{"formula": "bare Ru(0001)", "case": "reaction TiBr4 → TiBr3* + Br* at a full inhibitor layer of (dimethylamino)trimethylsilane (bound by SiMe3(NMe2) → SiC5H14N* + ½ H2; 1.9 per nm²), less one molecule per cell,, 1.57 nm² cell", "xc": "r2SCAN+rVV10", "remark": "an unconfirmed saddle; the inhibitors move aside, over an unknown barrier", "reacting Ti-Br distance at the transition state [Å]": 3.27, "reacting Ti-Ru distance at the transition state [Å]": 2.21, "reacting Br-Ru distance at the transition state [Å]": 2.62}
{"formula": "amorphous HfO2 with 6.7 OH per nm²", "case": "HfCl4 adsorbed on a full inhibitor layer of pivalic acid (bound by tBuCOOH + OH* → C5H9O2* + H2O; 3.3 per nm²), 1.19 nm² cell", "xc": "HSE06-D3(BJ)//r2SCAN+rVV10", "remark": "not checked against measurements; it binds more strongly between the inhibitors; one patch of a glass that a learned potential made", "molecular adsorption energy (negative if bound) [eV]": -0.55}
{"formula": "bare Cu(100)", "case": "bis(ethylcyclopentadienyl)ruthenium adsorbed, 1.01 nm² cell", "xc": "r2SCAN+rVV10", "remark": "crowded by its periodic images", "adsorption-induced change in cell dipole moment, positive with the positive end outward [e Å]": 0.63, "change in work function upon adsorption [eV]": -1.15, "ZPE correction to the adsorption energy [eV]": -0.04, "ΔS_ads (harmonic, 250 °C, 1 bar) [J/(mol K)]": -176}
{"formula": "bare WC(0001), ending in W", "case": "reaction Hf(NMe2)4 → C8H23HfN4* + H* (by C-H scission; Hf(NMe2)4 = tetrakis(dimethylamido)hafnium) at a full inhibitor layer of aniline (bound by aniline → C6H6N* + ½ H2; 3.4 per nm²), less one molecule per cell,, 0.88 nm² cell, gas at 10 Pa", "xc": "transition-state theory on optB88-vdW//r2SCAN+rVV10", "remark": "not checked against measurements; assumes that the H is carried off; crowded by its periodic images; the layer has a lower form; with estimated vibrations", "common logarithm of the net per-site reaction rate in s⁻¹ at 150 °C, competition from other reactions ignored": 3.9, "common logarithm of the net per-site reaction rate in s⁻¹ at 250 °C, competition from other reactions ignored": 2.3, "common logarithm of the net per-site reaction rate in s⁻¹ at 350 °C, competition from other reactions ignored": 0.8}
{"formula": "bare Co(0001) slab", "case": "trimethoxy(propyl)silane adsorbed, lateral cell area: 1.47 nm²", "xc": "r2SCAN+rVV10", "adsorption-induced change in cell dipole moment, positive with the positive end outward [e Å]": 0.94, "change in work function upon adsorption [eV]": -1.15, "ZPE correction to the adsorption energy [eV]": 0.02, "ΔS_ads (harmonic, 250 °C, 1 bar) [J/(mol K)]": -227}
{"formula": "amorphous MoO3 with 4.1 × 10¹⁴ OH/cm² (model of Mo native oxide)", "case": "reaction O-[C3H9Si]* + MoCl5 → O-MoCl4* + [C3H9Si]Cl at a full inhibitor layer of (dimethylamino)trimethylsilane (bound by SiMe3(NMe2) + H* → SiC3H9* + C2H7N; 2.7 per nm²), less one molecule per cell,, lateral cell area: 1.46 nm²", "xc": "r2SCAN+rVV10", "remark": "not checked against measurements; may be too low, as electrons probably enter the slab's coarsely sampled conduction band; one patch of a glass that a learned potential made", "transition-state energy relative to the separated reactants [eV]": 1.71, "energy barrier with respect to the adsorbed state [eV]": 2.90}
{"formula": "clean (100) surface of TiN", "case": "reaction ZrCp(NMe2)3 → C11H22N3Zr* + H* (by C-H scission, with the H going to the surface's N; ZrCp(NMe2)3 = (cyclopentadienyl)tris(dimethylamido)zirconium), 1.16 nm² surface unit cell, gas-phase pressure of 10 Pa", "xc": "transition-state theory on rev-vdW-DF2//r2SCAN+rVV10", "remark": "this method missed its lab check on sticking probabilities; crowded by its periodic images; the product can fall back, so it assumes a further step that takes 1 s; with estimated vibrations", "common logarithm of the net per-site reaction rate in s⁻¹ at 150 °C, competition from other reactions ignored": -11.1, "common logarithm of the net per-site reaction rate in s⁻¹ at 250 °C, competition from other reactions ignored": -10.5, "common logarithm of the net per-site reaction rate in s⁻¹ at 350 °C, competition from other reactions ignored": -11.7, "common logarithm of the net per-site reaction rate in s⁻¹ at 450 °C, competition from other reactions ignored": -12.6}
{"formula": "wurtzite CoO(0001) with 5.7 bridging OH per nm² (a model of cobalt's native oxide)", "case": "reaction O-H* + Ru(tmm)(CO)3 → O-Ru(CO)3(tmm·H)* (Ru(tmm)(CO)3 = tricarbonyl(trimethylenemethane)ruthenium) at a full inhibitor layer of butylphosphonic acid (bound by BuPO3H2 → PC4H10O3* + H*; 2.8 per nm²), 1.40 nm² cell, gas at 10 Pa", "xc": "transition-state theory on HSE06-D3(BJ)//r2SCAN+rVV10", "remark": "not checked against measurements; a higher saddle may lie on the way; a surface atom is drawn up, over an unknown barrier; an unconfirmed saddle; other bonds change too; the true top may be higher; with estimated vibrations", "Arrhenius activation energy of the reaction from the adsorbed state at 250 °C [eV]": 1.10, "log10 of the surface reaction rate constant relative to the adsorbed state, k in s⁻¹, T = 250 °C": 2.3, "log10 of the forward rate per site in s⁻¹ at 250 °C, ignoring the reverse reaction": -6.2}
{"formula": "amorphous TiO2 with 4.1 OH per nm², carrying the product of O-H* + Mo(PhEt)2 → O-Mo(PhEt)(PhEt·H)*", "case": "reaction Mo(PhEt)(PhEt·H)* + H2 → MoH(PhEt)(PhEt·H)* + H* (with that H on an atom that held the fragment), 1.46 nm² cell", "xc": "rev-vdW-DF2//r2SCAN+rVV10", "remark": "not checked against measurements; a product has no bond to the surface, and might desorb; one patch of a glass that a learned potential made; other bonds change too; the precursor's own reaction is doubtful", "reaction energy from the separated reactants to the adsorbed products [eV]": 0.10}
{"formula": "bare C54-TiSi2(001)", "case": "MoO2Cl2 adsorbed on a full inhibitor layer of bis(dimethylamino)dimethylsilane (bound by SiMe2(NMe2)2 → SiC4H12N* + C2H6N*; 1.3 per nm²), 1.57 nm² cell, gas at 10 Pa", "xc": "transition-state theory on optB88-vdW//r2SCAN+rVV10", "remark": "not checked against measurements; the slab has a lower form; with estimated vibrations", "log10 of the fractional coverage of physisorbed or chemisorbed intact molecules in equilibrium with the gas at 400 °C, not counting reactions": 0.0}
{"formula": "amorphous SiO2 with 4.1 OH/nm²", "case": "bis(cyclopentadienyl)nickel adsorbed on a full inhibitor layer of (dimethylamino)trimethylsilane (bound by SiMe3(NMe2) + H* → SiC3H9* + C2H7N; 2.8 per nm²), 1.45 nm² surface unit cell, gas-phase pressure of 10 Pa", "xc": "transition-state theory on rev-vdW-DF2//r2SCAN+rVV10", "remark": "not checked against measurements; one patch of a glass that a learned potential made; the slab has a lower form; with estimated vibrations", "log10 of the fractional coverage of physisorbed or chemisorbed intact molecules in equilibrium with the gas at 250 °C, not counting reactions": -8.4}
{"formula": "bare cubic TaN(100), distorted", "case": "reaction Hf(NMe2)4 → C8H23HfN4* + H* (by C-H scission, on the surface's metal atoms; Hf(NMe2)4 = tetrakis(dimethylamido)hafnium) at a full inhibitor layer of ethanol (bound by EtOH → C2H5O* + ½ H2; 7.8 per nm²), less one molecule per cell,, 1.54 nm² cell", "xc": "optB88-vdW//r2SCAN+rVV10", "remark": "not checked against measurements; a product has no bond to the surface, and might desorb; its electronic state is in doubt; the ideal slab's distortion is peculiar to this cell", "reaction energy from the separated reactants to the adsorbed products [eV]": 0.38}
{"formula": "adsorbate-free (111) surface of CoSi2 whose outermost trilayer is Si-Co-Si", "case": "reaction [C6H5N]H* + HfCl4 → [C6H5N]HfCl3* + HCl at a full inhibitor layer of aniline (bound by aniline → C6H6N* + H*; 3.6 per nm²), lateral cell area: 1.10 nm²", "xc": "r2SCAN+rVV10", "remark": "not checked against measurements; from a constrained structure, not a true saddle; the true top may be higher", "transition-state energy relative to the separated reactants [eV]": 1.14, "energy barrier with respect to the adsorbed state [eV]": 1.84}
{"formula": "bare Mo(110) slab", "case": "reaction Mo(CO)6 → Mo(CO)5* + CO* at a full inhibitor layer of octylphosphonic acid (bound by OctPO3H2 → PC8H18O3* + ½ H2; 5.9 per nm²), 1.54 nm² surface unit cell, gas-phase pressure of 10 Pa", "xc": "transition-state theory on optB88-vdW//r2SCAN+rVV10", "remark": "not checked against measurements; from a constrained structure, not a true saddle; the inhibitors move aside, over an unknown barrier; with estimated vibrations", "log10 of the surface reaction rate constant relative to the adsorbed state, k in s⁻¹, T = 250 °C": -126.4}
{"formula": "bare NiSi(010), in the setting Pnma, whose b is the shortest axis", "case": "reaction Mo(CO)6 → Mo(CO)5* + CO*, 1.13 nm² cell", "xc": "r2SCAN+rVV10", "remark": "this method missed its lab check on barriers; a lower path may exist; the slab has a lower form", "energy barrier with respect to the adsorbed state [eV]": 1.18, "transition-state energy relative to the separated reactants [eV]": -0.30}
{"formula": "bare W(110)", "case": "reaction [C6H6N]* + WOCl4 → Cl* + [C6H6N]WOCl3* at a full inhibitor layer of aniline (bound by aniline → C6H6N* + ½ H2; 2.7 per nm²), 1.48 nm² cell, gas at 10 Pa", "xc": "transition-state theory on rev-vdW-DF2//r2SCAN+rVV10", "remark": "not checked against measurements; each molecule is taken to wait as the bound ion; the adsorbed precursor is ionized, so this holds only at about one per cell; the product can fall back, so it assumes a further step that takes 1 s; with estimated vibrations", "common logarithm of the net per-site reaction rate in s⁻¹ at 250 °C, competition from other reactions ignored": -4.6, "common logarithm of the net per-site reaction rate in s⁻¹ at 400 °C, competition from other reactions ignored": -5.3, "common logarithm of the net per-site reaction rate in s⁻¹ at 550 °C, competition from other reactions ignored": -6.8}
{"formula": "Si(100)-(2×1), with one H on each dimer atom, carrying the product of Mo(PhEt)2 → Mo(PhEt)* + PhEt (with further changes of bonds)", "case": "reaction MoH2(PhEt)* + H2 → MoH3(PhEt·H)*, 1.18 nm² surface unit cell, gas-phase pressure of 10 Pa", "xc": "transition-state theory on HSE06-D3(BJ)//r2SCAN+rVV10", "remark": "not checked against measurements; a lower path may exist; the precursor's own reaction is doubtful", "Arrhenius activation energy of the reaction from the adsorbed state at 250 °C [eV]": 1.48, "log10 of the surface reaction rate constant relative to the adsorbed state, k in s⁻¹, T = 250 °C": -3.7, "log10 of the reverse rate constant in s⁻¹ at 250 °C": 3.2, "log10 of the forward rate per site in s⁻¹ at 250 °C, ignoring the reverse reaction": -11.7}
{"formula": "hydroxylated monoclinic ZrO2(-111) with 4.5 bridging OH nm⁻²", "case": "reaction Zr(NMe2)4 → Zr(NMe2)3* + NMe2* (Zr(NMe2)4 = tetrakis(dimethylamido)zirconium) at a full inhibitor layer of aniline (bound by aniline + OH* → C6H6N* + H2O; 2.3 per nm²), less one molecule per cell,, lateral cell area: 1.33 nm²", "xc": "r2SCAN+rVV10", "remark": "not checked against measurements; other bonds change too", "reaction energy from the separated reactants to the adsorbed products [eV]": -2.53}
{"formula": "bare NiAl(110)", "case": "reaction Ru(EtCp)2 → C14H17Ru* + H* (by C-H scission; Ru(EtCp)2 = bis(ethylcyclopentadienyl)ruthenium), 0.92 nm² cell", "xc": "RPBE//r2SCAN+rVV10", "remark": "not checked against measurements", "reaction energy from the separated reactants to the adsorbed products [eV]": 1.29}
{"formula": "non-crystalline RuO2 skin on Ru(0001) carrying 3.8 OH groups per nm² (native oxide of ruthenium, modelled)", "case": "reaction Ru(EtCp)2 → C14H17Ru* + H* (by C-H scission; Ru(EtCp)2 = bis(ethylcyclopentadienyl)ruthenium) at a full inhibitor layer of butanethiol (bound by BuSH + OH* → C4H9S* + H2O; 3.8 per nm²), less one molecule per cell,, lateral cell area: 1.57 nm²", "xc": "optB88-vdW//r2SCAN+rVV10", "remark": "not checked against measurements; its electronic state is in doubt; one patch of a glass that a learned potential made; the reference layer relaxed to a lower form", "reaction energy from the separated reactants to the adsorbed products [eV]": 0.89}
{"formula": "bare Rh(111) slab", "case": "tetrakis(dimethylamido)hafnium adsorbed, 0.99 nm² surface unit cell, gas-phase pressure of 10 Pa", "xc": "transition-state theory on optB88-vdW//r2SCAN+rVV10", "remark": "not checked against measurements; crowded by its periodic images; its electronic state is in doubt; r2SCAN+rVV10's magnetism here may be an artefact", "log10 of the fractional coverage of physisorbed or chemisorbed intact molecules in equilibrium with the gas at 250 °C, not counting reactions": 0.0}
{"formula": "hydroxylated h-La2O3(0001) with 10.0 OH nm⁻²", "case": "tricarbonyl(trimethylenemethane)ruthenium adsorbed on a full inhibitor layer of aniline (bound by aniline + OH* → C6H6N* + H2O; 3.3 per nm²), less one molecule per cell,, lateral cell area: 1.20 nm²", "xc": "ωB97M-V//r2SCAN+rVV10", "remark": "not checked against measurements; the slab has a lower form; the surface has many forms, and lower ones may exist", "molecular adsorption energy (negative if bound) [eV]": -0.92}
{"formula": "hydroxylated rutile SnO2(110), with 4.7 terminal OH and 4.7 bridging OH per nm²", "case": "reaction Mo(CO)6 → Mo(CO)5* + CO, 1.29 nm² cell", "xc": "r2SCAN+rVV10", "remark": "this method missed its lab check on barriers; sensitive to the slab's thickness", "energy barrier with respect to the adsorbed state [eV]": 1.24, "transition-state energy relative to the separated reactants [eV]": 0.79}
{"formula": "amorphous Ta2O5 with 4.7 OH/nm²", "case": "reaction [C4H9S]* + MoCl5 → Cl* + [C4H9S]MoCl4 at a full inhibitor layer of butanethiol (bound by BuSH + OH* → C4H9S* + H2O; 3.1 per nm²), less one molecule per cell,, 1.27 nm² surface unit cell, gas-phase pressure of 10 Pa", "xc": "transition-state theory on HSE06-D3(BJ)//r2SCAN+rVV10", "remark": "not checked against measurements; one patch of a glass that a learned potential made; the slab has a lower form; with estimated vibrations", "Arrhenius activation energy of the reaction from the adsorbed state at 400 °C [eV]": 0.06, "log10 of the surface reaction rate constant relative to the adsorbed state, k in s⁻¹, T = 400 °C": 12.8, "log10 of the reverse rate constant in s⁻¹ at 400 °C": 12.0, "log10[k_des(product) (s⁻¹)] at 400 °C": 11.7}